Computed values

We ran r2SCAN with HSE06 band edges on a C dopant on an As site in As$_{5}$Co$_{5}$Ta$_{4}$ in #82 (site 8g at 0.09 0.21 0.75) and found that its no. of unpaired e⁻ (charge 0) is 1 and its no. of unpaired e⁻ (charge -1) is 0.00.